Crystal	Space group	Case	Method	Ionization energy [eV]
lanthanum tantalum oxide LaTaO$_{4}$	No. 13	(010) facet, 11.3 Å film	DFT (PBEsol)	6.83